First-principles data

1. Zn₂Co₂B (C2/m, No. 12): DFT-LDA compression modulus 171 GPa
2. La12W4O25Cl10 (P1): r2SCAN+rVV10 compression modulus 93 GPa
3. Bi₂CaO₄ (C2/c, No. 15): DFT (r2SCAN) compression modulus 31 GPa
4. alpha-ZrSi (Pnma, No. 62): DFT (r2SCAN) compression modulus 149 GPa
5. (001)-oriented Ta₂Ba₂O₇ surface (Immm, No. 71): DFT (r2SCAN) ionisation energy 4.7 eV
6. AlNiGd₃O₇ (P6₃, No. 173): DFT (r2SCAN) heat of formation -3.2 eV per atom
7. CrBi₃₀GdSe₄₀S₈ (P1, No. 1): hybrid DFT (HSE06) calculated Eg 0.7 eV
8. PrAl2Si2 (P-3m1): DFT (r2SCAN) (remark: 4f moments left out) net magnetic moment μ 0.0 μ_B/atom
9. MoMn₃O₆ (R3, No. 146): hybrid DFT (HSE06) atomic volume 11 Å³ per atom
10. Mg₈PbAg₁₆Ge₇Se₃₂ (P4̄, No. 81): HSEsol atomic volume 25 Å³ per atom
11. (100)-oriented CdRb₂O₂ surface (Pbcn, No. 60): r2SCAN+rVV10 ionisation energy 2.7 eV
12. Ga₂Mo (Fddd, No. 70): DFT (r2SCAN) heat of formation -0.1 eV per atom
13. Nb14Al6BC7 (P63/m): DFT (r2SCAN) net magnetic moment μ 0.0 μ_B/atom
14. Al₁₁Co₇ (R3̄m, No. 166): DFT (r2SCAN) (remark: the magnetic order is undecided) net magnetic moment μ 0.0 μ_B/atom
15. NaBC (P-6m2): GW (G0W0@r2SCAN) calculated Eg 1.1 eV
16. TiSi₆B₄H₁₆F₂₄ (C2, No. 5): hybrid DFT (HSE06) calculated Eg 4.7 eV
17. Y2CoIn (P4/mmm): DFT (r2SCAN) compression modulus 68 GPa
18. Ca7BeMn8Te8O48 (P1): r2SCAN+U compression modulus 112 GPa
19. (001)-oriented NiCu₂Si surface (P4/nmm, No. 129), spin-unpolarized: DFT (r2SCAN) surface energy γ 1.5 J/m^2
20. KHgPdAlS4 (I-4): hybrid DFT (HSE06) atomic volume 22 Å³ per atom
21. Ho₄Si₃B₈ (P2₁, No. 4), spin-unpolarized: DFT (r2SCAN) heat of formation -0.6 eV per atom
22. Ba2Sr2O(O2)3 (Pmma): r2SCAN+rVV10 density 5.10 g/cm^3, energy relative to the most stable decomposition products 64 meV atom⁻¹, crystal binding energy relative to isolated atoms 4.83 eV per atom
23. Zr₄Sb₅ (P6₃/mcm, No. 193): DFT (r2SCAN) density 7.69 g/cm^3, energy relative to the most stable decomposition products 196 meV atom⁻¹, crystal binding energy relative to isolated atoms 4.49 eV per atom, total density of states (TDOS) at EF 0.63 per eV per atom
24. KBeVO4 (I-4): DD-r2SCANH bandgap difference (lowest direct − fundamental, DD-r2SCANH) 0.08 eV